{"compound": "LaIrC2", "space_group": "Amm2", "method": "DFT (PBEsol)", "smallest principal value of the phonon-limited resistivity tensor at room temperature [micro-ohm cm]": 55.24, "ρ_max/ρ_min over crystal directions": 1.35, "resistivity of a square wire of width 8 nm at room temperature [micro-ohm cm]": 87.7}
{"compound": "Zr3Bi", "space_group": "Pm-3n", "method": "DFT (PBEsol)", "smallest principal value of the phonon-limited resistivity tensor at room temperature [micro-ohm cm]": 109.25, "ρ_max/ρ_min over crystal directions": 1.00, "Ziman resistivity ρ_e-ph at T = 77 K [micro-ohm cm]": 22.14, "relative temperature coefficient of the electron-phonon resistivity, d(ln ρ)/dT, at room temperature [% per K]": 0.35, "Drude scattering time τ at room temperature [fs]": 2.7, "ħω_p (PBEsol) [eV]": 4.04}
{"compound": "BaBi3", "space_group": "Pm-3m", "method": "DFT (PBEsol)", "smallest principal value of the phonon-limited resistivity tensor at room temperature [micro-ohm cm]": 42.89, "ρ_max/ρ_min over crystal directions": 1.00, "resistivity of a square wire of width 8 nm at room temperature [micro-ohm cm]": 57.5}
{"compound": "TiW2C3", "space_group": "R3m", "method": "DFT (PBEsol)", "smallest principal value of the phonon-limited resistivity tensor at room temperature [micro-ohm cm]": 23.02, "ρ_max/ρ_min over crystal directions": 3.22, "resistivity of a square wire of width 8 nm at room temperature [micro-ohm cm]": 62.5}
{"compound": "BaMg2Au2", "space_group": "I4/mmm", "method": "r2SCAN meta-GGA", "smallest principal value of the phonon-limited resistivity tensor at room temperature [micro-ohm cm]": 12.98, "ρ_max/ρ_min over crystal directions": 1.58, "phonon-limited resistivity at 77 K from the Ziman formula (r2SCAN) [micro-ohm cm]": 3.03, "temperature coefficient of resistivity (TCR) due to electron-phonon scattering at room temperature, calculated with r2SCAN [% per K]": 0.35, "τ_Drude (300 K, r2SCAN) [fs]": 15.0, "Drude plasma frequency calculated with r2SCAN [eV]": 4.70}
{"compound": "Pt2ZrAl", "space_group": "P63/mmc", "method": "DFT (PBEsol)", "smallest principal value of the phonon-limited resistivity tensor at room temperature [micro-ohm cm]": 21.87, "ρ_max/ρ_min over crystal directions": 1.60, "Ziman resistivity ρ_e-ph at T = 77 K [micro-ohm cm]": 3.80, "relative temperature coefficient of the electron-phonon resistivity, d(ln ρ)/dT, at room temperature [% per K]": 0.37, "Drude scattering time τ at room temperature [fs]": 10.5, "ħω_p (PBEsol) [eV]": 4.33}
{"compound": "Ta2CAs", "space_group": "P6_3/mmc", "method": "DFT (PBEsol)", "smallest principal value of the phonon-limited resistivity tensor at room temperature [micro-ohm cm]": 13.25, "ρ_max/ρ_min over crystal directions": 1.26, "Ziman resistivity ρ_e-ph at T = 77 K [micro-ohm cm]": 2.12, "relative temperature coefficient of the electron-phonon resistivity, d(ln ρ)/dT, at room temperature [% per K]": 0.395, "Drude scattering time τ at room temperature [fs]": 10.7, "ħω_p (PBEsol) [eV]": 5.45}
{"compound": "Hf3Te2", "space_group": "I4/mmm", "method": "DFT (PBEsol)", "smallest principal value of the phonon-limited resistivity tensor at room temperature [micro-ohm cm]": 46.53, "ρ_max/ρ_min over crystal directions": 3.32, "Ziman resistivity ρ_e-ph at T = 77 K [micro-ohm cm]": 13.23, "relative temperature coefficient of the electron-phonon resistivity, d(ln ρ)/dT, at room temperature [% per K]": 0.34, "Drude scattering time τ at room temperature [fs]": 8.8, "ħω_p (PBEsol) [eV]": 3.02}
{"compound": "CaY2BiPo2", "space_group": "P-3m1", "method": "DFT (PBEsol)", "smallest principal value of the phonon-limited resistivity tensor at room temperature [micro-ohm cm]": 24.35, "ρ_max/ρ_min over crystal directions": 2.72, "Ziman resistivity ρ_e-ph at T = 77 K [micro-ohm cm]": 6.02, "relative temperature coefficient of the electron-phonon resistivity, d(ln ρ)/dT, at room temperature [% per K]": 0.35, "Drude scattering time τ at room temperature [fs]": 16.9, "ħω_p (PBEsol) [eV]": 3.06}
{"compound": "ThMgSn", "space_group": "I4/mmm", "method": "DFT (PBEsol)", "smallest principal value of the phonon-limited resistivity tensor at room temperature [micro-ohm cm]": 18.30, "ρ_max/ρ_min over crystal directions": 2.74, "Ziman resistivity ρ_e-ph at T = 77 K [micro-ohm cm]": 4.39, "relative temperature coefficient of the electron-phonon resistivity, d(ln ρ)/dT, at room temperature [% per K]": 0.35, "Drude scattering time τ at room temperature [fs]": 19.9, "ħω_p (PBEsol) [eV]": 3.26}
{"compound": "ZrCuSn", "space_group": "P6_3mc", "method": "DFT (PBEsol)", "smallest principal value of the phonon-limited resistivity tensor at room temperature [micro-ohm cm]": 23.06, "ρ_max/ρ_min over crystal directions": 4.90, "Ziman resistivity ρ_e-ph at T = 77 K [micro-ohm cm]": 8.61, "relative temperature coefficient of the electron-phonon resistivity, d(ln ρ)/dT, at room temperature [% per K]": 0.35, "Drude scattering time τ at room temperature [fs]": 13.0, "ħω_p (PBEsol) [eV]": 2.77}
{"compound": "CaYPo2", "space_group": "R-3m", "method": "DFT (PBEsol)", "smallest principal value of the phonon-limited resistivity tensor at room temperature [micro-ohm cm]": 51.89, "ρ_max/ρ_min over crystal directions": 1.41, "Ziman resistivity ρ_e-ph at T = 77 K [micro-ohm cm]": 12.99, "relative temperature coefficient of the electron-phonon resistivity, d(ln ρ)/dT, at room temperature [% per K]": 0.34, "Drude scattering time τ at room temperature [fs]": 5.8, "ħω_p (PBEsol) [eV]": 3.82}
{"compound": "TaMn2B4", "space_group": "Immm", "method": "DFT (PBEsol)", "smallest principal value of the phonon-limited resistivity tensor at room temperature [micro-ohm cm]": 11.01, "mean spin polarisation of the phonon-limited current [%]": 40, "magnitude of the mean spin polarization P of the phonon-limited conductivity [%]": 40, "maximum spin polarization of the phonon-limited current over all directions [%]": 57}
{"compound": "Th2PbBiPo2", "space_group": "P-4m2", "method": "r2SCAN meta-GGA", "smallest principal value of the phonon-limited resistivity tensor at room temperature [micro-ohm cm]": 12.11, "ρ_max/ρ_min over crystal directions": 32.89, "phonon-limited resistivity at 77 K from the Ziman formula (r2SCAN) [micro-ohm cm]": 3.84, "temperature coefficient of resistivity (TCR) due to electron-phonon scattering at room temperature, calculated with r2SCAN [% per K]": 0.34, "τ_Drude (300 K, r2SCAN) [fs]": 17.0, "Drude plasma frequency calculated with r2SCAN [eV]": 4.01}
{"compound": "LiSrAuSnP", "space_group": "P4/nmm", "method": "r2SCAN meta-GGA", "smallest principal value of the phonon-limited resistivity tensor at room temperature [micro-ohm cm]": 15.98, "ρ_max/ρ_min over crystal directions": 17.64, "phonon-limited resistivity at 77 K from the Ziman formula (r2SCAN) [micro-ohm cm]": 4.78, "temperature coefficient of resistivity (TCR) due to electron-phonon scattering at room temperature, calculated with r2SCAN [% per K]": 0.35, "τ_Drude (300 K, r2SCAN) [fs]": 12.1, "Drude plasma frequency calculated with r2SCAN [eV]": 4.17}
{"compound": "A15 Nb3Bi", "method": "DFT (PBEsol)", "smallest principal value of the phonon-limited resistivity tensor at room temperature [micro-ohm cm]": 82.06, "ρ_max/ρ_min over crystal directions": 1.00, "resistivity of a square wire of width 8 nm at room temperature [micro-ohm cm]": 109.2}
{"compound": "SrPd3In2", "space_group": "P6mm", "method": "DFT (PBEsol)", "smallest principal value of the phonon-limited resistivity tensor at room temperature [micro-ohm cm]": 3.51, "ρ_max/ρ_min over crystal directions": 7.66, "Ziman resistivity ρ_e-ph at T = 77 K [micro-ohm cm]": 1.68, "relative temperature coefficient of the electron-phonon resistivity, d(ln ρ)/dT, at room temperature [% per K]": 0.35, "Drude scattering time τ at room temperature [fs]": 26.6, "ħω_p (PBEsol) [eV]": 4.69}
{"compound": "Na2PtP", "space_group": "R3m", "method": "r2SCAN meta-GGA", "smallest principal value of the phonon-limited resistivity tensor at room temperature [micro-ohm cm]": 20.79, "ρ_max/ρ_min over crystal directions": 62.40, "phonon-limited resistivity at 77 K from the Ziman formula (r2SCAN) [micro-ohm cm]": 5.77, "temperature coefficient of resistivity (TCR) due to electron-phonon scattering at room temperature, calculated with r2SCAN [% per K]": 0.357, "τ_Drude (300 K, r2SCAN) [fs]": 6.6, "Drude plasma frequency calculated with r2SCAN [eV]": 4.88}
{"compound": "CsBaAuHg3", "space_group": "P3m1", "method": "DFT (PBEsol)", "smallest principal value of the phonon-limited resistivity tensor at room temperature [micro-ohm cm]": 65.42, "ρ_max/ρ_min over crystal directions": 5.16, "Ziman resistivity ρ_e-ph at T = 77 K [micro-ohm cm]": 21.64, "relative temperature coefficient of the electron-phonon resistivity, d(ln ρ)/dT, at room temperature [% per K]": 0.34, "Drude scattering time τ at room temperature [fs]": 5.5, "ħω_p (PBEsol) [eV]": 3.16}
{"compound": "Li2Pt2B", "space_group": "Pbam", "method": "DFT (PBEsol)", "smallest principal value of the phonon-limited resistivity tensor at room temperature [micro-ohm cm]": 10.59, "ρ_max/ρ_min over crystal directions": 1.37, "Ziman resistivity ρ_e-ph at T = 77 K [micro-ohm cm]": 1.60, "relative temperature coefficient of the electron-phonon resistivity, d(ln ρ)/dT, at room temperature [% per K]": 0.403, "Drude scattering time τ at room temperature [fs]": 20.4, "ħω_p (PBEsol) [eV]": 4.32}
{"compound": "Os2Au3Al3", "space_group": "P4/mmm", "method": "DFT (PBEsol)", "smallest principal value of the phonon-limited resistivity tensor at room temperature [micro-ohm cm]": 10.66, "ρ_max/ρ_min over crystal directions": 3.29, "Ziman resistivity ρ_e-ph at T = 77 K [micro-ohm cm]": 2.53, "relative temperature coefficient of the electron-phonon resistivity, d(ln ρ)/dT, at room temperature [% per K]": 0.36, "Drude scattering time τ at room temperature [fs]": 11.6, "ħω_p (PBEsol) [eV]": 5.51}
{"compound": "Hf3N2S", "space_group": "P-6m2", "method": "DFT (PBEsol)", "smallest principal value of the phonon-limited resistivity tensor at room temperature [micro-ohm cm]": 16.92, "ρ_max/ρ_min over crystal directions": 2.24, "Ziman resistivity ρ_e-ph at T = 77 K [micro-ohm cm]": 3.26, "relative temperature coefficient of the electron-phonon resistivity, d(ln ρ)/dT, at room temperature [% per K]": 0.41, "Drude scattering time τ at room temperature [fs]": 17.7, "ħω_p (PBEsol) [eV]": 3.21}
{"compound": "YNi2Si2", "space_group": "I4/mmm", "method": "DFT (PBEsol)", "smallest principal value of the phonon-limited resistivity tensor at room temperature [micro-ohm cm]": 11.60, "ρ_max/ρ_min over crystal directions": 1.77, "Ziman resistivity ρ_e-ph at T = 77 K [micro-ohm cm]": 2.22, "relative temperature coefficient of the electron-phonon resistivity, d(ln ρ)/dT, at room temperature [% per K]": 0.38, "Drude scattering time τ at room temperature [fs]": 11.8, "ħω_p (PBEsol) [eV]": 5.04}
{"compound": "Li2PdPtH2", "space_group": "P4/mmm", "method": "r2SCAN meta-GGA", "smallest principal value of the phonon-limited resistivity tensor at room temperature [micro-ohm cm]": 2.32}